[PBEsol ΔSCF on r2SCAN+rVV10 geometries] surface-hydroxylated (0001) α-Al2O3 (areal density of bridging OH = 15.3 nm⁻²), Al atom (in CH3AlClO3; bonded to O and Cl, and to 3 O of the surface) of the adsorbed product of the step O-AlMeCl* + O3 → O-AlCl(OOOMe)* (earlier: AlMe2Cl monomer binds at O-H and loses Me as CH4), adsorbed at an areal density of 0.73/nm² (remark: not checked against measurements; the product may have lower forms): core-level Al 2p3/2 binding-energy shift (relative to Al bonded to 2 C and Cl in gaseous AlMe2Cl) = -2.17 eV
[r2SCAN ΔSCF on r2SCAN+rVV10 geometries] bare Cu2O(111) surface, Al atom (in C4H10AlO; bonded to O and C, and to 2 O of the surface) of reacted AlMe2(OiPr) (split into C4H10AlO (on Cu and O) and CH3 (on O)), adsorbed at an areal density of 0.81/nm² (remark: not checked against measurements; another termination may be more stable; the surface is metastable, as it has a lower form; includes a rearrangement of the slab; other products may be lower): core-level Al 2p3/2 binding-energy shift (relative to Al bonded to O and 2 C in gaseous AlMe2(OiPr)) = -0.97 eV, initial-state part of the Al 2p3/2 shift (relative to Al bonded to O and 2 C in gaseous AlMe2(OiPr)) = 0.57 eV, final-state (screening) part of the Al 2p3/2 shift (relative to Al bonded to O and 2 C in gaseous AlMe2(OiPr)) = -1.54 eV
[HSE06 ΔSCF on r2SCAN+rVV10 geometries] AlN(0001), with three F for every four top Al atoms, surface Al atom (bonded to 3 N, and to N of the adsorbate; 1.6 Å below the adsorbate-free surface's top heavy atom; one of 2 alike) beside intact adsorbed Hf(NMe2)4, coverage 1.00 per nm² (remark: its lab check passed, but had no case like this; the slab has an unscreened polarization field; partly dissociated, with a bond stretched by over 18%; the slab's own field lowers the top's lines by roughly 0.55 eV against the substrate's; a bond of the surface opens): core-level Al 2p3/2 binding-energy shift (relative to the substrate's own line) = 0.08 eV
[HSE06 ΔSCF on r2SCAN+rVV10 geometries] dehydrated amorphous SiO2 with strained, exposed Si sites and 1.4 free OH/nm², Al atom (bonded to 3 C, and to O of the surface) of intact adsorbed AlEt3, adsorbed at an areal density of 0.69/nm² (remark: not checked against measurements; one small patch, and a learned potential made the glass; the surface is metastable, as it has a lower form; at best metastable, as a reacted form is lower): core-level Al 2p3/2 binding-energy shift (relative to Al bonded to 3 C in gaseous AlEt3) = -1.29 eV
[r2SCAN ΔSCF on r2SCAN+rVV10 geometries] (2×1)-reconstructed Si(100) surface with each dimer atom capped by one Cl, Al atom (in C6H18AlN3; bonded to 3 N, and to Cl of the surface) of reacted Al(NMe2)3 (turned into C6H18AlClN3 (with Cl from the slab, on Si)), adsorbed at an areal density of 0.85/nm² (remark: not checked against measurements; other products may be lower): core-level Al 2p3/2 binding-energy shift (relative to Al bonded to 3 N in gaseous Al(NMe2)3) = -0.50 eV, initial-state part of the Al 2p3/2 shift (relative to Al bonded to 3 N in gaseous Al(NMe2)3) = 0.87 eV, final-state (screening) part of the Al 2p3/2 shift (relative to Al bonded to 3 N in gaseous Al(NMe2)3) = -1.37 eV
[HSE06 ΔSCF on r2SCAN+rVV10 geometries] beta-Si3N4 (0001) (clean surface), Al atom (in C4H10AlO; bonded to O and C, and to 3 N of the surface) of the adsorbed product of the step AlMe2(OiPr) → AlMe(OiPr)* + Me*, adsorbed at an areal density of 0.67/nm² (remark: not checked against measurements; the surface is metastable, as it has a lower form; the product may have lower forms): core-level Al 2p3/2 binding-energy shift (relative to Al bonded to O and 2 C in gaseous AlMe2(OiPr)) = 0.42 eV